{"compound": "ZnSnSSe", "space_group": "R3m, rhombohedral", "method": "GGA-PBEsol", "formation energy from the elements [eV atom⁻¹]": -0.40}